DFT results

r2SCAN meta-GGA run on BaCuGe [P-6m2] finished: mean Bader basin volume (Ba) = 28.4 Å³, mean Bader basin volume (Cu) = 20.8 Å³, mean Bader basin volume (Ge) = 28.7 Å³
r2SCAN meta-GGA run on V2W2Cr [C2/m] finished: absorption of a small sphere in water (400 to 700 nm) = 10 μm²/μm³, absorption of a small sphere in water (700 to 1350 nm) = 4.1 μm²/μm³